Ni single atom on suspended monolayer h-BN with a single V_N defect was studied in rev-vdW-DF2 on r2SCAN+rVV10 geometries (remark: not checked against measurements; leaving the opening costs more), where its barrier to pass through the sheet from where it lands (from above) equals 2.68 eV and its barrier to pass through the sheet from where it lands (from below) equals 2.68 eV.

W single atom on pristine 1T-phase HfSe2 monolayer, free-standing was studied in HSE06+rVV10 on r2SCAN+rVV10 geometries (remark: not checked against measurements), where its barrier to pass through the sheet from where it lands equals 1.74 eV.

Mn/1T-ZrS2 monolayer with one upper-face S monovacancy (one Mn atom, no substrate) was studied in HSE06+rVV10 on r2SCAN+rVV10 geometries (remark: not checked against measurements), where its barrier to pass through the sheet from where it lands (from above) equals 1.94 eV and its barrier to pass through the sheet from where it lands (from below) equals 2.01 eV.

Ti single atom on pristine 1T-phase HfS2 monolayer, free-standing was studied in rev-vdW-DF2 on r2SCAN+rVV10 geometries (remark: not checked against measurements; assumes that the spin changes freely), where its barrier to pass through the sheet from where it lands equals 2.83 eV.

Ir adatom on free-standing graphene with a H-passivated six-atom pore (one ring missing), one H on each of the 6 rim atoms was studied in r2SCAN+rVV10 (remark: not checked against measurements; a trap on the path costs more to leave; leaving the opening costs more), where its barrier to pass through the sheet from where it lands equals 0.41 eV.

Within r2SCAN+rVV10 on rev-vdW-DF2 geometries, W adatom on a free-standing 1H-NbS2 monolayer containing a single top-layer S vacancy (remark: not checked against measurements; a trap on the path costs more to leave; from below, a trap on the path costs more to leave; noisy, as this method makes the sheet falsely magnetic) is found to have a barrier to pass through the sheet from where it lands (from above) of 1.23 eV and a barrier to pass through the sheet from where it lands (from below) of 1.26 eV.

Zn single atom on suspended monolayer h-BN with a single V_B defect was studied in HSE06+rVV10 on r2SCAN+rVV10 geometries (remark: not checked against measurements; leaving the opening costs more), where its barrier to pass through the sheet from where it lands equals 0.65 eV.

one Li atom on free-standing graphene with a single C vacancy, at 2% biaxial tension was studied in HSE06+rVV10 on r2SCAN+rVV10 geometries (remark: not checked against measurements), where its barrier to pass through the sheet from where it lands equals 2.35 eV.

one Na atom on free-standing graphene with a N-substituted C monovacancy (3 N atoms replacing the rim atoms) was studied in rev-vdW-DF2 on r2SCAN+rVV10 geometries (remark: not checked against measurements), where its barrier to pass through the sheet from where it lands equals 4.36 eV.

one W atom on free-standing monolayer 1H-WSe2 with two neighbouring Se vacancies in the upper face was studied in rev-vdW-DF2 on r2SCAN+rVV10 geometries (remark: not checked against measurements; from below, a trap on the path costs more to leave; leaving the opening costs more), where its barrier to pass through the sheet from where it lands (from above) equals 1.74 eV and its barrier to pass through the sheet from where it lands (from below) equals 0.10 eV.

Within RPBE on r2SCAN+rVV10 geometries, one manganese atom on a free-standing graphene sheet with a 21.8° tilt boundary of 5- and 7-membered carbon rings (remark: not checked against measurements; assumes that the spin changes freely) is found to have a barrier to pass through the sheet from where it lands of 4.39 eV.

Li single atom on pristine 1T-phase SnS2 monolayer, free-standing was studied in RPBE on r2SCAN+rVV10 geometries (remark: not checked against measurements), where its barrier to pass through the sheet from where it lands equals 2.60 eV.

Within rev-vdW-DF2 on r2SCAN+rVV10 geometries, one Hf adatom on free-standing monolayer 1H-MoS2 with a pore made by emptying the three S columns around one ring (remark: not checked against measurements; assumes that the spin changes freely; leaving the opening costs more) is found to have a barrier to pass through the sheet from where it lands of 2.62 eV.

Within rev-vdW-DF2 on r2SCAN+rVV10 geometries, Ca (single atom) / free-standing pristine 1L InSe (remark: not checked against measurements; may not be converged; a trap on the path costs more to leave) is found to have a barrier to pass through the sheet from where it lands of 0.79 eV.

Within RPBE on r2SCAN+rVV10 geometries, one In atom on free-standing monolayer 1T-TiS2 with two S vacancies, one in each face and as close as they can be (remark: not checked against measurements; the empty opening is metastable; assumes that the spin changes freely) is found to have a barrier to pass through the sheet from where it lands of 1.87 eV.

Within rev-vdW-DF2 on r2SCAN+rVV10 geometries, Ru/1T-PtS2 monolayer with one upper-face S monovacancy (one Ru atom, no substrate) (remark: not checked against measurements; from below, a trap on the path costs more to leave; assumes that the spin changes freely) is found to have a barrier to pass through the sheet from where it lands (from above) of 1.61 eV and a barrier to pass through the sheet from where it lands (from below) of 1.18 eV.